DFT results

## NbWMo2Te8 in Pm, Se substituting for Te (site 7 of 8), 1 in 32
r2SCAN+D3(BJ) results
substitution energy: -0.39 eV

## tetragonal Zr2Pd2Ag2InAl in No. 115, neutral Al_{Zr} center (14-fold site), 32-atom simulation cell
r2SCAN results
density of states within about 0.4 eV of the Fermi level: 0.428 states/eV per atom

## Y2Pt3CuGe4 in P-4m2, neutral Cu-on-Y antisite, 30-atom cell, from the pure elements
HSE06 results
remark: doubtful: it includes the strain energy of another functional's geometry
formation energy: 4.42 eV

## monoclinic TiSi2 in No. 15
SCAN+rVV10 results
density of states within about 0.4 eV of the Fermi level: 0.267 states/eV per atom

## monoclinic Eu2SiS4 in No. 11, neutral Si_{S} center (site 1 of 3), 28 atoms per supercell, pure elements as reference
r2SCAN results
formation energy: 3.98 eV

## In8P5Sb3 in Cm, neutral Sb-on-P antisite (site 1 of 5), 32-atom cell
MS1 results
calculated gap between filled and empty levels: 0.000 eV

## monoclinic CuAlSeTe in No. 9, (010) surface plane, 12.2 Å thick layer
HISS results
ionization potential: 6.17 eV

## Ruddlesden-Popper Ba2ZrO4 in I4/mmm, Sr substituting for Ba, 1 in 10
PBEsol results
calculated widest gap near the Fermi level: 3.020 eV
calculated gap between filled and empty levels: 3.020 eV

## tetragonal Cu2ZnGeTe4 in No. 82, Ga_{Zn} center, on 1 of 4 sublattice sites
optB88-vdW results
remark: doubtful: it includes the strain energy of another functional's geometry
substitution energy: 0.29 eV

## orthorhombic Cu3SbS4 in No. 31, Te_{S} center (site 3 of 3), on 1 of 16 sublattice sites
PBEsol results
density of states within about 0.4 eV of the Fermi level: 0.367 states/eV per atom

## Mg4RhNi in I422, (100) surface, 12.4 Å film
LDA results
work function: 3.62 eV

## tetragonal Ta2NbO6 in No. 136, Sc_{Nb} center, on 1 of 4 sublattice sites
MS-B86bl results
density of states within about 0.4 eV of the Fermi level: 0.311 states/eV per atom